Simulation summary

According to rev-vdW-DF2, the CH3NC(CH3)NC adsorbate on Ru(10-15) has a net QTAIM charge on the adsorbate of -0.84 e, a ΔWF on adsorption, 1.35 nm² per adsorbate of -0.60 eV and a maximum harmonic vibrational wavenumber of the adsorbate of 3041 cm^-1.
According to ωB97M-V/SMD//B3LYP-D4, the aqueous cleavage of the Ti-O bond of Ti(OH)3-OSi(OH)3 (a cluster model of a silicate of Ti) by H3PO4 (3 further explicit waters, etchant at 1 mol/L, a path on which the metal first binds the new group) (remark: this method missed its lab check; includes the metal's uptake of water; the metal may hold too few waters; forms with a further bridge, which can be much lower, were left out) has a complexation free energy at 25 °C (reactant complex minus separated reactants) of 0.6 kJ/mol, a ΔG of TS1 for Ti-O bond formation at 25 °C with respect to the separate reactants of 3.0 kJ/mol, a G(first intermediate) − G(separated reactants) at 25 °C (intermediate with the bond intact and a new non-water group on the metal) of -25.0 kJ/mol, a TS2 free energy referenced to the free reactants (H-transfer step, T = 25 °C) of 10.5 kJ/mol, a G(INT2) − G(separated reactants) at 25 °C (bond intact, new non-aqua ligand on the metal) of 4.9 kJ/mol and a ΔG‡ for Ti-O bond cleavage via TS3 measured from the separated reactants at 25 °C of 10.9 kJ/mol.